| compound | space group | system | theory | remark | result |
|---|---|---|---|---|---|
| amorphous oxide of In and Zn in the atomic ratio 5:1 | - | O atom (neighbours Zn at 1.99 Å (which has 4 O), In at 2.10 Å (5 O), In at 2.20 Å (5 O), In at 2.38 Å (5 O); 3.97 Å from the defect) at an O vacancy (charge +2; the missing O was bonded to 4 In; nearest metals In at 2.2 Å, In at 2.2 Å, In at 2.4 Å, In at 2.4 Å and In at 3.0 Å) | LAK with a full core hole on r2SCAN geometries | such values missed their lab check; a learned potential made the glass | ΔE_onset (O K-edge XAS, relative to the same atom without the defect) -0.04 eV; O K-edge XAS spectral centroid relative to that of the same atom in the absence of the defect -0.05 eV |
| hafnium zirconium oxide (HfZrO4) | Pc | vacancy–W defect pair (V_O–W_Hf), polar orthorhombic phase, Hf and Zr in alternate (001) planes, charge 0, spin 1, on the O site with 2 Hf and 2 Zr at a mean 2.19 Å, about C1 symmetry, nucleus: Zr with 7 O at 2.04 to 2.29 Å, 3.46 Å from the atom with the most spin | DD-PBE0 on HSE06 geometries | - | site spin magnetisation (Voronoi-cell integration) 0.005 electrons |
| gallium nitride (GaN) | - | Mn–Li defect pair (Mn_Ga–Li_Ga), charge +1, spin 1/2, about Cs symmetry, nucleus: Ga with 4 N at 1.92 to 2.03 Å, 3.2 Å from the atom with the most spin, mean of 2 alike | HSE06 | the ground state is unsure; may not be the lowest state of this charge; may be spin-contaminated | ⁶⁹Ga nuclear quadrupole coupling eQV_zz/h 24.6 MHz; η_EFG 0.22; site spin magnetisation (Voronoi-cell integration) 0.008 electrons; PAW-sphere s spin population of the atom 0.003 electrons; l = 1 component of the spin population in the atom's PAW sphere 0.006 electrons |
| chlorine substituting for oxygen in amorphous indium zinc oxide with In:Zn = 1:3 | - | O site, d(O–Zn) = 1.95, 1.98, 2.01 Å and d(O–In) = 2.22 Å in the defect-free cell | r2SCAN | a learned potential made the glass; not checked against measurements; one site in one model | Fermi level, counted upwards from the conduction band minimum, at which the ion takes two electrons and parts into a neutral O vacancy and a distant ion (charge +1) 1.14 eV |